Simulation summary

the gas-phase dissociative ionization e⁻ + BMe2(NEt2) → BMe(NEt2) + CH3⁺ + 2 e⁻ / CCSD(T)//ωB97X-D3(BJ) (remark: not checked against measurements) / thermodynamic energy threshold E_thr at 0 K: 14.16 eV
reaction [Al(H2O)6]³⁺ + C9H6NO⁻ ⇌ [Al(C9H6NO)(H2O)4]²⁺ + 2 H2O in aqueous solution, ligand, in any protonation state: 8-hydroxyquinolinate / ωB97M-V/C-PCM//B3LYP-D4 with no outer waters (remark: the same calculation in ωB97M-V/SMD missed its lab check) / base-10 logarithm of the binding constant K at 25 °C: 33.0
LaF3(0001), ligand transfer F* + HI → I* + HF, which hands I to a top La atom (originally bonded to 9 F), 1.33 nm² supercell / r²SCAN+rVV10 (remark: other bonds change too; the saddle may be that of another motion) / net Bader charge on the reacting La atom at the saddle point: 2.35 e / net Bader charge on the reacting F atom at the saddle point: -0.77 e / net Bader charge on the reacting H atom at the saddle point: 0.57 e / net Bader charge on the reacting I atom at the saddle point: -0.59 e
Ir(111) (clean surface), C atom (bonded to O and 3 C) of intact adsorbed tBuOH, θ = 0.98 nm⁻² / r²SCAN ΔSCF on r²SCAN+rVV10 geometries (remark: its lab check passed, but had no case like this) / C 1s core-level binding energy relative to EF (calibrated against one experimental peak): 286.44 eV
reaction Al(C2H5)3* → Al(C2H5)2* + C2H5* on the Al/Ir termination of IrAl(110) precovered by C2H5 at 3.9 per nm², supercell area of 1.02 nm² / harmonic transition-state theory on RPBE//rev-vdW-DF2 (remark: an adsorbed state may be short-lived; it may split as it lands; may be too fast, as any rise to the separated fragments isn't counted; the reactant is unbound in this method, so this means little) / decadic logarithm of the forward rate coefficient in s⁻¹ at 200 °C: 8.1 / decadic logarithm of the forward rate coefficient in s⁻¹ at 300 °C: 8.8 / decadic logarithm of the forward rate coefficient in s⁻¹ at 400 °C: 9.3
diamond-cubic Ge in Fd-3m, #227, Ag on a lattice site, at the measured lattice, charge -2, spin 1/2, about Cs symmetry, nucleus: Ge with 4 Ge at 2.45 to 2.46 Å, 6.09 Å from the atom with the most spin, mean of 2 alike / r²SCAN on HSE06 geometries (remark: probably depends on the cell's size; sensitive to the k-mesh; the isotropic part lacks core polarization) / ⁷³Ge isotropic HF parameter a: -13.6 MHz / anisotropic ⁷³Ge hyperfine coupling constant b (A∥ = a + 2b): -1.87 MHz
corundum (Al2O3), substitutional Bi on the Al site, total magnetic moment 1 μB for q = -1 and 0 μB for q = -2 / DD-r²SCAN (remark: such values missed their lab check) / PL band width W(0 K) for hole capture by the -2 state: 0.69 eV
c-Si, complex of Te on a lattice site and Al on a lattice site, charge 0, spin 1/2, about C3v symmetry, nucleus: Si with 4 Si at 2.35 to 2.36 Å, 5.76 Å from the atom with the most spin, mean of 6 alike / PBEsol on HSE06 geometries (remark: the cell is far too small for this state) / integrated spin magnetization in the atom's Voronoi volume: 0.006 electrons